rhombohedral CaCrF₆ (space group R3̄, #148), neutral point defect V_Ca, calculated in a cell of 32 atoms by DFT-HSE06 => calculated energy gap between occupied and unoccupied states 0.069 eV, total magnetization of the cell 6 μB, largest single-site spin moment (m_max) 1.929 μB
orthorhombic CdHg₃Zn₄Te₈ (space group Pmm2, #25) by DFT (LDA) => calculated energy gap between occupied and unoccupied states 0.162 eV
hexagonal WSi2 (space group P6222), S substituting for Si, 16.7% S by DFT-HSE06 => calculated energy gap between occupied and unoccupied states 0.000 eV
monoclinic In₈P₄As₃Sb (space group Cm, #8) by DFT-PBEsol => calculated energy gap between occupied and unoccupied states 0.000 eV
monoclinic BaWO₄ (barium tungstate) (space group C2/c, #15), point defect Ni_W, sublattice concentration 1/4 by r2SCAN+rVV10 => calculated energy gap between occupied and unoccupied states 0.455 eV
Cs2TlAs (space group P21/m), Hg substituting for Tl, 12.5% Hg by DFT-HSE06 (remark: doubtful: a missing or small moment may come from starting with too little spin, or none) => calculated energy gap between occupied and unoccupied states 0.000 eV, total magnetization of the cell 0.000 μB, largest single-site spin moment (m_max) 0.000 μB
triclinic In₄PAs₂Sb (space group P1, #1), neutral point defect Cuᵢ, calculated in a cell of 32 atoms by DFT-PBEsol => calculated energy gap between occupied and unoccupied states 0.000 eV
triclinic SiSSe (space group P1̄, #2), point defect Cl_S, sublattice concentration 1/12 by DFT (LDA) => calculated energy gap between occupied and unoccupied states 0.566 eV
β-gallium(III) oxide, point defect Ni_Ga (6-fold site), 12.5% Ni substitution by DFT-HSE06 => calculated energy gap between occupied and unoccupied states 2.097 eV, total magnetization of the cell 1 μB, largest single-site spin moment (m_max) 0.896 μB
orthorhombic GeSi₂ (space group Pmna, #53), neutral point defect Geᵢ, calculated in a cell of 24 atoms by DFT-PBEsol => calculated energy gap between occupied and unoccupied states 0.000 eV
monoclinic Cd₂Hg₂SeTe₃ (space group Pm, #6) by HSEsol => calculated energy gap between occupied and unoccupied states 0.153 eV
rhombohedral Al₈PAs₃Sb₄ (space group R3m, #160), point defect Sn_Sb (site 1 of 4), 25% Sn substitution by DFT-HSE06 => calculated energy gap between occupied and unoccupied states 0.000 eV
antiperovskite Y₃AlC, point defect N_C, sublattice concentration 1/8 by DFT-HSE06 => calculated energy gap between occupied and unoccupied states 0.000 eV
monoclinic Cu₆Zn₃Sn₃S₈Se₄ (space group Cm, #8) by DFT-r2SCAN => calculated energy gap between occupied and unoccupied states 0.191 eV, calculated maximum bandgap in the neighbourhood of the Fermi energy 0.204 eV
tetragonal Cs₂SCl₄Br₂ (space group I4/mmm, #139), point defect Se_Br, sublattice concentration 1/8 by r2SCAN+rVV10 (remark: doubtful: the cell's symmetry or starting geometry may have kept it from a lower structure) => calculated energy gap between occupied and unoccupied states 0.000 eV
phenacite-type germanium(IV) nitride, point defect Ru_Ge, sublattice concentration 1/12 by DFT-PBEsol => calculated energy gap between occupied and unoccupied states 0.555 eV
hexagonal perovskite barium nickelate, point defect Ga_Ni, sublattice concentration 1/6 by DFT-HSE06 => calculated energy gap between occupied and unoccupied states 0.000 eV
Ge2Sb4STe7 (space group Cm), neutral Te vacancy (site 5 of 7), 42-atom cell by r2SCAN+rVV10 => calculated energy gap between occupied and unoccupied states 0.150 eV
hexagonal W₃MoSe₄Te₄ (space group P6̄m2, #187), neutral point defect Se_Mo, calculated in a cell of 48 atoms by RS-DDH (remark: doubtful: the run may have ended in a false, metastable or unconverged electronic or spin state) => calculated energy gap between occupied and unoccupied states 0.000 eV, total magnetization of the cell 0.500 μB, largest single-site spin moment (m_max) 0.096 μB
monoclinic In₅Ga₃As₈ (space group Pm, #6), point defect Sn_As (site 4 of 8), sublattice concentration 1/16 by DFT-HSE06 => calculated energy gap between occupied and unoccupied states 0.000 eV
orthorhombic In₂Ga₃AsSb₄ (space group Imm2, #44), neutral point defect V_In (next to 2 As and 2 Sb), calculated in a cell of 30 atoms by DFT-r2SCAN => calculated energy gap between occupied and unoccupied states 0.000 eV
triclinic Sr₂HgPBi (space group P1̄, #2) by DFT-HSE06 => calculated energy gap between occupied and unoccupied states 0.171 eV
monoclinic Y₄Ge₇ (space group P2₁, #4), point defect Sn_Ge (site 2 of 7), sublattice concentration 1/28 by DFT-HSE06 => calculated energy gap between occupied and unoccupied states 0.000 eV
BaB6 (space group Pm-3m), neutral B vacancy, 28-atom cell by HISS (remark: doubtful: the moment doesn't fit the electron count, so bands are partly filled on this k-mesh) => calculated energy gap between occupied and unoccupied states 0.000 eV, total magnetization of the cell 0.750 μB, largest single-site spin moment (m_max) 0.147 μB
monoclinic K₂YSbSe₄ (space group P2/m, #10), point defect N_Se (next to 1 Sb and 2 Y), sublattice concentration 1/16 by DFT-HSE06 => calculated energy gap between occupied and unoccupied states 0.000 eV
trigonal Bi₃Te₂S (space group P3̄m1, #164) by HSE06+D3(BJ) => calculated energy gap between occupied and unoccupied states 0.037 eV
orthorhombic Ga₂Al₅N₇ (space group Imm2, #44), point defect C_N (site 2 of 4), 2.86% C substitution by HISS => calculated energy gap between occupied and unoccupied states 2.519 eV, total magnetization of the cell 1 μB, largest single-site spin moment (m_max) 0.477 μB
trigonal In₁₂Ga₁₂PN₁₉As₄ (space group P3m1, #156) by DFT-HSE06 => calculated energy gap between occupied and unoccupied states 0.000 eV
orthorhombic LiFePO₄ (LFP) (space group Cmcm, #63), neutral point defect V_Fe, calculated in a cell of 28 atoms by DFT-r2SCAN => calculated energy gap between occupied and unoccupied states 0.046 eV
rhombohedral RbZn₂BO₃Br₂ (space group R32, #155), neutral point defect V_B, calculated in a cell of 36 atoms by DFT-r2SCAN => calculated energy gap between occupied and unoccupied states 1.159 eV
orthorhombic PbBrI (space group Pnma, #62), point defect In_Pb, sublattice concentration 1/8 by PBE0-1/3 => calculated energy gap between occupied and unoccupied states 2.064 eV, total magnetization of the cell 1 μB, largest single-site spin moment (m_max) 0.336 μB
4H-SnS2 (space group P63mc), Bi substituting for S (site 2 of 2), 1 in 16 by r2SCAN+D3(BJ)-ATM => calculated energy gap between occupied and unoccupied states 0.000 eV